{"formula": "SiH3SiH2 adsorbate on tetragonal WSi2(112) (Si termination) precovered with CH3 at 4.8 nm⁻²", "case": "supercell area of 1.24 nm²", "xc": "rev-vdW-DF2", "remark": "the layer rearranges into a higher form than its reference, and a lower one may exist", "shortest Si-W distance (adsorbate Si, surface W) [Å]": 2.53, "minimum Si-Si bond length between adsorbate and surface [Å]": 2.56, "shortest H-Si distance (adsorbate H, surface Si) [Å]": 1.68, "longest Si-H bond length in the adsorbate [Å]": 1.70, "internal Si-Si bond length of the adsorbate [Å]": 2.36}